zinc-blende ZnS (F4̄3m), S vacancy, lowest-energy configuration for each charge state
functional: r²SCAN
remark: not checked against measurements
lowest eigenvalue of the elastic dipole tensor in charge state 0 (positive for lattice expansion): -11.8 eV
intermediate principal elastic dipole component, charge 0 (sign convention: positive = expansive): -11.8 eV
largest eigenvalue of the defect force-dipole tensor at charge 0 (positive when the defect expands the lattice): -5.2 eV

B–N bond scission of BN* to B* + N* over the Si termination of tetragonal MoSi₂(112)
functional: RPBE//rev-vdW-DF2
remark: the surface itself rearranges
forward barrier Ea,fwd, referenced to the adsorbed reactant: 1.42 eV

amorphous In-Ga-Zn-O (In:Ga:Zn = 1:2:1), hydroxyl's O at interstitial H (charge +1)
functional: r2SCAN with half a core hole
remark: such values missed their lab check; a learned potential made the glass; some sites include a lasting rearrangement of the glass
highest O K-edge XAS centroid among 15 sites (528–548 eV window, 1 eV broadening, aligned to the experimental peak of ZnO): 540.69 eV
1σ spread of the O K-edge absorption centroid over 15 sites: 0.28 eV
O K-edge XAS onset shift vs. the same atom without the defect (mean of 15 sites): 1.85 eV
ΔE_onset (O K-edge XAS, same atom with defect minus without, min over 15 sites): 0.96 eV
edge-onset shift ΔE in the O K-edge absorption spectrum versus the same atom in the defect-free host, highest of 15 sites: 2.52 eV
1σ(ΔE_onset) for O K-edge absorption over 15 sites: 0.42 eV

acac adsorbed on Ni/Si-terminated NiSi(111), acac: acetylacetonate
functional: RPBE//rev-vdW-DF2
remark: the same calculation in rev-vdW-DF2 missed its lab check
energy of formation from CH₄(g), H₂O(g) and H₂(g): 5.37 eV

an isolated pair of neutral Ag and Tl atoms, lowest electronic state found, head-on collision, by centre-of-mass energy
functional: scalar-relativistic r2SCAN
remark: not checked against measurements; lacks spin-orbit coupling, which matters here
r_min(E = 1 eV): 2.079 Å
r_min(E = 3 eV): 1.972 Å
r_min(E = 10 eV): 1.779 Å
r_min(E = 30 eV): 1.552 Å
r_min(E = 100 eV): 1.274 Å

process e⁻ + CHF₂CF₂CHF₂ → CHF₂CF₂ + CHF₂⁻ (dissociative attachment, gas phase), parent molecule: 1,1,2,2,3,3-hexafluoropropane
functional: ωB97M-V//ωB97X-D3(BJ)
remark: not checked against measurements
thermodynamic energy threshold E_thr at 0 K: 3.23 eV

anatase TiO₂ (I4₁/amd), Ti vacancy, lowest-energy configuration for each charge state
functional: r²SCAN
remark: a doubtful state; the supercell may bias an open shell's anisotropy; not checked against measurements
strain derivative of the formation energy in charge state 0 under tensile biaxial strain in the (001) plane: -28 meV/%
strain derivative of the defect formation energy for uniaxial stress along [100] (tensile strain positive), charge state 0, minimum over defect orientations: -18 meV/%
strain sensitivity of the defect formation energy under [100] uniaxial tensile stress, signed maximum over orientations (q = 0): -5 meV/%

splitting of Ge(SiH₃)₂(OH)-GeH₃ (a cluster standing in for SiGe) at its Ge-Ge bond by HF in water, extra explicit H2O: 3, etchant: 1 mol/L, pathway: direct, no adduct
functional: r2SCAN-D4/SMD//B3LYP-D4
remark: this method missed its lab check
free energy of the pre-reaction complex with respect to the isolated reactants at 25 °C: 14.6 kJ mol⁻¹
Gibbs energy at 25 °C of the activated complex (forming Ge···F, breaking Ge···Ge, transfer of 4 H) minus that of the isolated reactants: 131.8 kJ mol⁻¹
ΔG of the product complex vs. separated reactants (25 °C): 13.3 kJ mol⁻¹